First-principles data

compound & case & functional & electron affinity [eV] \\
\hline
(001)-oriented pseudobrookite magnesium dititanate surface & 5.0 Å thick & DFT (PBEsol) & 3.23 \\